Calculated properties

RPBE run on B2 Ta1 W1(1 1 1) slab (Amm2) (remark: on the TaB side of (111), O next to Ta, H to B and Ta) finished: barrier to splitting adsorbed H2O in RPBE = 0.50 eV, transition-state energy for splitting H2O in RPBE = -0.16 eV, energy of H2O's fragments side by side in RPBE = -1.39 eV
RPBE run on Ti4In2ON (P-3m1), (10-10) surface (remark: on (10−10), next to Ti) finished: barrier to splitting adsorbed H2O in RPBE = 0.42 eV, transition-state energy for splitting H2O in RPBE = -0.07 eV, energy of H2O's fragments side by side in RPBE = -1.43 eV
RPBE run on La3Mn4Sn4 (Immm), (011) surface (remark: on (011), O next to La, H to La and Sn) finished: barrier to splitting adsorbed H2O in RPBE = 0.51 eV, transition-state energy for splitting H2O in RPBE = -0.098 eV, energy of H2O's fragments side by side in RPBE = -1.08 eV
RPBE run on CaCu5-type GdCu5(10-10) slab (remark: on the GdCu side of (10−10), O next to Gd, H to Cu) finished: barrier to splitting adsorbed H2O in RPBE = 0.27 eV, transition-state energy for splitting H2O in RPBE = -0.36 eV
RPBE run on Be1 Ge1 Sb2(1 1 0) slab (I-42d) (remark: on (110), O next to Be, H to Sb) finished: barrier to splitting adsorbed H2O in RPBE = 0.57 eV, transition-state energy for splitting H2O in RPBE = -0.119 eV, energy of H2O's fragments side by side in RPBE = -0.49 eV
RPBE run on Co4 Mn1 Ti3(01-18) slab (R-3m) (remark: on (01−18), O next to Ti, H to Co and Ti) finished: barrier to splitting adsorbed H2O in RPBE = 0.34 eV, transition-state energy for splitting H2O in RPBE = -0.28 eV
RPBE run on O4 Y2(1 1 -1) slab (C2/m) (remark: on (11−1), O next to Y, H to O and Y) finished: barrier to splitting adsorbed H2O in RPBE = 0.20 eV, transition-state energy for splitting H2O in RPBE = -0.33 eV
RPBE run on Li (Fm-3m), (100) surface (remark: on (100)) finished: barrier to splitting adsorbed H2O in RPBE = 0.31 eV, transition-state energy for splitting H2O in RPBE = -0.182 eV, energy of H2O's fragments side by side in RPBE = -2.64 eV
RPBE run on Mg6Pt5Cu (P2/m), (001) surface (remark: on (001), O next to Mg, H to Pt) finished: barrier to splitting adsorbed H2O in RPBE = 0.31 eV, transition-state energy for splitting H2O in RPBE = -0.09 eV, energy of H2O's fragments side by side in RPBE = -0.90 eV